DFT results

| formula | system | method | remark | E_seg at the most favorable segregation site, relative to a substitutional site in bulk Mo (negative if bound) [eV] |
|---|---|---|---|---|
| Mg solute at the Σ19 (116)/[1-10] symmetrical tilt grain boundary of bcc Mo | one solute atom per 0.61 nm² | r²SCAN | this method missed its lab check | -0.99 |